Computed values

We ran RPA+ on HSE06's orbitals on a neutral vacancy on the O sublattice (on the site with bonds of Hf 2.14, Hf 2.16, Hf 2.24, Hf 2.25 Å) in hafnia (monoclinic, net charge 0) (remark: this method missed its lab check) and found that its E_f (μ = 1/2 E(O2), free molecule) is 6.91 eV.
When a neutral F vacancy in KF (rock-salt, charge 0, unpaired electrons: 1) is calculated with r2SCAN (remark: not checked against measurements), the E_f (μ = 1/2 E(F2), free molecule) is 6.59 eV.
When a neutral O vacancy (on the site with bonds of Hf 2.12, Zr 2.15, Hf 2.24, Zr 2.26 Å) in HfZrO4 (ordered ferroelectric, charge 0) is calculated with r2SCAN (remark: this method missed its lab check), the E_f (μ = 1/2 E(O2), free molecule) is 6.41 eV.
We ran CCSD(T) embedded in RPA+ on a cation–anion Schottky pair in lithium fluoride (remark: The program warned of coarse_exchange_mesh) and found that its formation energy for non-interacting defects with full formal charges is 2.35 eV.
When a neutral O vacancy (on the site with bonds of La 2.37, La 2.37, La 2.37, La 2.45 Å) in La2O3 (hexagonal, charge 0) is calculated with r2SCAN (remark: this method missed its lab check), the E_f (μ = 1/2 E(O2), free molecule) is 6.91 eV.
We ran RPA+ on HSE06's orbitals on a neutral vacancy on the O sublattice in germania (α-quartz, net charge 0) (remark: this method missed its lab check) and found that its E_f (μ = 1/2 E(O2), free molecule) is 3.59 eV.
We ran RPA+ on r2SCAN's orbitals on a cation–anion Schottky pair in lithium chloride (rock-salt) and found that its formation energy for non-interacting defects with full formal charges is 1.52 eV.
When a neutral vacancy on the O sublattice in lithium tantalate (rhombohedral, net charge 0) is calculated with r2SCAN (remark: this method missed its lab check), the E_f (μ = 1/2 E(O2), free molecule) is 6.94 eV.
When a cation–anion Schottky pair in lithium bromide (rock-salt) is calculated with r2SCAN, the formation energy for non-interacting defects with full formal charges is 1.24 eV.
We ran RPA+ on r2SCAN's orbitals on a neutral vacancy on the O sublattice in copper(I) oxide (cuprite, net charge 0) (remark: this method missed its lab check) and found that its E_f (μ = 1/2 E(O2), free molecule) is 2.49 eV.